Simulation summary

shorted capacitor of wurtzite Al0.67Sc0.33N (0001) on Pt(111) and under Ti-ended TiN(111), 8 cation planes thick, ordered alloy with zigzag chains of the rarer cation, fcc Pt and rock-salt TiN strained to fit the film, abrupt single-domain model, at the bottom electrode by r²SCAN+rVV10 (remark: this method missed its lab check; the top electrode is strained by up to 5.6%; includes any change in the interface's bonding) => Δφ_Bn on switching P from pointing toward the electrode to pointing away from it -0.37 eV, ferroelectric modulation of the electron barrier height after scaling to a thick film (polarisation away from minus towards the electrode) -0.35 eV, effective charge-screening length l_eff -0.014 Å
(0001)-oriented wurtzite GaN between shorted (111)-oriented aluminum electrodes, 8 cation planes thick, fcc Al strained to fit the film, single domain by LDA on r²SCAN+rVV10 geometries (remark: the same calculation in r2SCAN+rVV10 missed its lab check; an electrode reconstructed; an interface reacted; sensitive to the k-mesh; includes any change in the interface's bonding) => Δφ_Bn on switching P from pointing toward the electrode to pointing away from it -0.13 eV
shorted capacitor of wurtzite Al0.67Sc0.33N (0001) on Pt(111) and under Al(111), 8 cation planes thick, ordered alloy with zigzag chains of the rarer cation, fcc Pt and fcc Al strained to fit the film, abrupt single-domain model, at the top electrode by spin-polarized r²SCAN+rVV10 on geometries relaxed without spin (remark: the same calculation in r2SCAN+rVV10 missed its lab check; an electrode reconstructed; includes any change in the interface's bonding) => Δφ_Bn on switching P from pointing toward the electrode to pointing away from it 0.05 eV
wurtzite-structured GaN(0001) thin film with molybdenum-terminated MoN(0001) top and bottom electrodes shorted together, 8 cation planes thick, NiAs-type MoN strained to fit the film, single domain by r²SCAN+rVV10 (remark: this method missed its lab check; an interface reacted; carriers spilled into the film in r2SCAN+rVV10, so barriers and fields reflect a pinned band edge, not the interface; includes any change in the interface's bonding) => Δφ_Bn on switching P from pointing toward the electrode to pointing away from it -0.60 eV, ferroelectric modulation of the electron barrier height after scaling to a thick film (polarisation away from minus towards the electrode) -0.58 eV, effective charge-screening length l_eff -0.019 Å
a shorted capacitor of tetragonal (P4mm) BaTiO3 (001) between SrO-ended SrRuO3(001) electrodes, 17 cation planes thick, ending in TiO2, at -1% biaxial strain, cubic perovskite SrRuO3 strained to fit the film, abrupt single-domain model by LDA on r²SCAN+rVV10 geometries (remark: the same calculation in r2SCAN+rVV10 missed its lab check; sensitive to spin; a band edge is near the Fermi level in r2SCAN+rVV10, so carriers may spill into the film; includes any change in the interface's bonding) => Δφ_Bn on switching P from pointing toward the electrode to pointing away from it 0.89 eV
short-circuited Mo(001)/Hf0.5Zr0.5O2(001)/Mo(001) capacitor with the film in the ferroelectric Pca2_1 phase, single-domain ordered-alloy slab with 8 cation planes, bcc molybdenum strained to fit it, atomically abrupt interfaces, polarization measured from the cubic fluorite structure by r²SCAN+rVV10 (remark: this method missed its lab check; the electrode is strained by up to 5.6%; includes any change in the interface's bonding) => Δφ_Bn on switching P from pointing toward the electrode to pointing away from it -0.27 eV, ferroelectric modulation of the electron barrier height after scaling to a thick film (polarisation away from minus towards the electrode) -0.25 eV, effective charge-screening length l_eff -0.020 Å
tetragonal PbTiO3(001) thin film (space group P4mm) with vanadium (001) top and bottom electrodes shorted together, ferroelectric thickness 17 cation layers, TiO2 terminal planes, bcc vanadium contacts strained to match the film, ideally abrupt interfaces, one domain by r²SCAN+rVV10 (remark: this method missed its lab check; the electrode is strained by up to 7.9%; sensitive to the k-mesh; carriers spilled into the film in r2SCAN+rVV10, so barriers and fields reflect a pinned band edge, not the interface; includes any change in the interface's bonding) => Δφ_Bn on switching P from pointing toward the electrode to pointing away from it 0.28 eV, ferroelectric modulation of the electron barrier height after scaling to a thick film (polarisation away from minus towards the electrode) 0.29 eV, effective charge-screening length l_eff 0.014 Å
a shorted capacitor of wurtzite AlN (0001) between RhAl(110) electrodes, 8 cation planes thick, CsCl-type RhAl strained to fit the film, abrupt single-domain model by TASK on r²SCAN+rVV10 geometries (remark: the same calculation in r2SCAN+rVV10 missed its lab check; the electrode is strained by up to 6.4%; sensitive to the k-mesh; includes any change in the interface's bonding) => Δφ_Bn on switching P from pointing toward the electrode to pointing away from it 0.14 eV
a shorted capacitor of polar (Pca21) Hf0.5Zr0.5O2 (001) between Ti-ended TiB2(0001) electrodes, 8 cation planes thick, ordered alloy, AlB2-type TiB2 strained to fit the film, abrupt single-domain model, polarization counted from cubic fluorite by spin-polarized r²SCAN+rVV10 on geometries relaxed without spin (remark: the same calculation in r2SCAN+rVV10 missed its lab check; a band edge is near the Fermi level in r2SCAN+rVV10, so carriers may spill into the film; includes any change in the interface's bonding) => Δφ_Bn on switching P from pointing toward the electrode to pointing away from it 0.63 eV
orthorhombic (Pca2_1) Hf0.5Zr0.5O2(001) ferroelectric capacitor with Ti-terminated TiN(111) electrodes at zero bias, thickness: 6 cation planes, alloy: ordered, electrodes: TiN (B1) strained to the film, model: abrupt single-domain, P reference: cubic fluorite by RPBE on r²SCAN+rVV10 geometries (remark: the same calculation in r2SCAN+rVV10 missed its lab check; the film is so thin that its interfaces distort its middle; includes any change in the interface's bonding) => Δφ_Bn on switching P from pointing toward the electrode to pointing away from it 0.32 eV
short-circuited Ti(0001)/wurtzite Al0.67Sc0.33N(0001)/Ti(0001) capacitor, single-domain film of 8 cation layers, zigzag-chain ordering of the minority cation, hcp Ti coherently strained to the film by TASK on r²SCAN+rVV10 geometries (remark: the same calculation in r2SCAN+rVV10 missed its lab check; an electrode reconstructed; an interface reacted; includes any change in the interface's bonding) => Δφ_Bn on switching P from pointing toward the electrode to pointing away from it -0.29 eV
a shorted capacitor of polar (Pca21) Hf0.5Zr0.5O2 (001) between C-ended TaC(111) electrodes, 8 cation planes thick, ordered alloy, rock-salt TaC strained to fit the film, single domain, polarization counted from cubic fluorite by PBEsol on r²SCAN+rVV10 geometries (remark: the same calculation in r2SCAN+rVV10 missed its lab check; an electrode reconstructed; an interface reacted; includes any change in the interface's bonding) => Δφ_Bn on switching P from pointing toward the electrode to pointing away from it -0.18 eV
thin-film AlN(0001) capacitor (wurtzite phase, NiO2-terminated LaNiO3(001) electrodes, short-circuited), 8 cation planes thick, cubic perovskite LaNiO3 strained to fit the film, single domain by PBEsol with a finer k-mesh on r²SCAN+rVV10 geometries (remark: the same calculation in r2SCAN+rVV10 missed its lab check; an electrode reconstructed; an interface reacted; sensitive to spin; includes any change in the interface's bonding) => Δφ_Bn on switching P from pointing toward the electrode to pointing away from it -0.15 eV
(001)-oriented SrRuO3/P4mm-KNbO3/SrRuO3 heterostructure with SrO-terminated electrodes under short-circuit boundary conditions, single-domain NbO2-terminated slab, 17 cation layers thick, cubic perovskite SrRuO3 constrained to the slab's in-plane lattice, abrupt contacts by spin-polarized r²SCAN+rVV10 on geometries relaxed without spin (remark: the same calculation in r2SCAN+rVV10 missed its lab check; carriers spilled into the film in r2SCAN+rVV10, so barriers and fields reflect a pinned band edge, not the interface; includes any change in the interface's bonding) => Δφ_Bn on switching P from pointing toward the electrode to pointing away from it 0.49 eV
orthorhombic (Pca2_1) Hf0.5Zr0.5O2(111) ferroelectric capacitor with N-terminated MoN(0001) electrodes at zero bias, 6-cation-plane slab with ordered cations, MoN in the NiAs structure epitaxially strained to the slab, atomically abrupt contacts, no domain walls, zero of polarization at cubic fluorite by TASK on r²SCAN+rVV10 geometries (remark: the same calculation in r2SCAN+rVV10 missed its lab check; the electrode is strained by up to 5.4%; an electrode reconstructed; includes any change in the interface's bonding) => Δφ_Bn on switching P from pointing toward the electrode to pointing away from it 0.32 eV
a shorted capacitor of tetragonal (P4mm) PbTiO3 (001) between SrO-ended SrIrO3(001) electrodes, 17 cation planes thick, ending in TiO2, cubic perovskite SrIrO3 strained to fit the film, abrupt single-domain model by r²SCAN+rVV10 (remark: this method missed its lab check; carriers spilled into the film in r2SCAN+rVV10, so barriers and fields reflect a pinned band edge, not the interface; includes any change in the interface's bonding) => Δφ_Bn on switching P from pointing toward the electrode to pointing away from it 1.50 eV, ferroelectric modulation of the electron barrier height after scaling to a thick film (polarisation away from minus towards the electrode) 2.64 eV, effective charge-screening length l_eff 0.127 Å